First-principles data

We ran DFT-HSE06 on Ba2ZrTiO6 (Fm-3m) and found that its calculated least direct gap is 3.87 eV.

We ran DFT-HSE06 on CsNaPbF6 (F-43m) and found that its calculated least direct gap is 5.73 eV.

When Li2CuNbS4 (P3_1) is calculated with DFT-HSE06, the calculated least direct gap is 3.10 eV.

When K2Sc2Se3S (Pm) is calculated with DFT-HSE06, the calculated least direct gap is 2.35 eV.

When TbScTa2O8 (P2) is calculated with DFT-HSE06 (remark: 4f levels left out), the calculated least direct gap is 5.92 eV.

We ran DFT-r2SCAN on CsAg3Re4O16 (C2) and found that its calculated least direct gap is 2.96 eV.

When BiMgI2 (R-3m) is calculated with DFT-HSE06, the calculated least direct gap is 1.04 eV.

When LiSr2AgSb2 (Pmmn) is calculated with DFT-HSE06, the calculated least direct gap is 0.95 eV.